Formula	Symmetry	System	Method	Remark	ΔE_sub [eV]
orthorhombic beryllium silicon nitride	-	Rh-on-Si substitution (Rh_Si), substituted fraction x = 1/8	PBEsol	-	7.36
TaTi3Si2Ge2	Pmm2, #25	Nb-on-Ta substitution (Nb_Ta), substituted fraction x = 1/4	r2SCAN	-	-0.31
K2HfTaO6	Fm-3m, #225	La-on-K substitution (La_K), substituted fraction x = 1/8	SG4	-	-7.99
TiV2Si6	C222, #21	Cr-on-vanadium substitution (Cr_V), substituted fraction x = 1/8	MACE-MPA-0 (machine-learned potential)	-	0.31
RhPt3Zn4	P4/mmm, #123	Ga-on-Zn substitution (Ga_Zn), substituted fraction x = 1/16	optB88-vdW	doubtful: it includes the strain energy of another functional's geometry	-0.40
scandium monosulphide	P63/mmc, #194	W-on-Sc substitution (W_Sc), substituted fraction x = 1/18	PET-OMat-S (machine-learned potential)	-	3.85
NiTa2O6	P42/mnm	Ge substituting for Ni, 1 in 4	HSE06	doubtful: it includes the strain energy of another functional's geometry	2.36
PbSnSTe	P-1, #2	I-on-Te substitution (I_Te) (next to 4 Pb and 2 Sn), substituted fraction x = 1/8	HSE06	doubtful: it includes the strain energy of another functional's geometry	0.31